Calculated properties

HSE gives Ba2Pt2InSnGe4 [P4mm] (1 + 1 superlattice) an E_f of -0.67 eV/atom.

r²SCAN gives ScAlTe2 [P-3m1] (4 + 4 superlattice) an E_f of -0.77 eV/atom.

vdW-DF3-opt1 predicts that AuAg [R3̄m] has an E_f of -0.05 eV/atom. In the lab, Ag0.5Au0.5 (alloy, Fm-3m) shows a formation enthalpy of -0.95 kcal/mol (solid solution).

r²SCAN gives NbFe2Pt [P4/mmm] (remark: doubtful: it includes the strain energy of another functional's geometry) an E_f of -0.16 eV/atom.

LAK predicts that K₂Ga₂O₂TeS [Pmm2] (1/1 SL) (remark: doubtful: it includes the strain energy of another functional's geometry) has an E_f of -1.29 eV/atom.

r²SCAN predicts that Ag₂ScInS₄ [I4̄] (1/1 SL) has an E_f of -0.93 eV/atom.

PET-OMat-S (machine-learned potential) gives Ta₄W₂TiAl [P4/mmm] (1/1 SL) an E_f of -0.06 eV/atom.

r²SCAN predicts that HfNbPt₂Ge₂ [Pmn2₁] has an E_f of -0.78 eV/atom.

HSE gives ZnHgAs2P2 [P2221] (2 + 2 superlattice) (remark: doubtful: it includes the strain energy of another functional's geometry) an E_f of -0.06 eV/atom.

AM05 gives IrSnS [P2₁/c] (remark: doubtful: it includes the strain energy of another functional's geometry) an E_f of -0.45 eV/atom.

vdW-DF-cx predicts that BaSr2TeS2 [Cc] (remark: doubtful: it includes the strain energy of another functional's geometry) has an E_f of -2.24 eV/atom.

LDA predicts that TaTiCo₆ [I4mm] (1/1 SL) (remark: doubtful: it includes the strain energy of another functional's geometry) has an E_f of -0.29 eV/atom.